Computed values

- Ti-Mo-Ru-Co compound Ti3MoRu3Co (#99): CHGNet 0.3.0 (machine-learned potential) volume 14.3 Å³ per atom
- Sc6Zr3SO2 (#12): HSE volume 19.0 Å³ per atom